{"compound": "SrZnOS", "space_group": "Cmc21", "method": "r²SCAN", "maximum Pockels coefficient r_max [pm/V]": 1.42, "largest EO figure of merit n³r [pm/V]": 11.3, "maximum electro-optic figure of merit n³r/ε (ε along the field) [pm/V]": 1.40}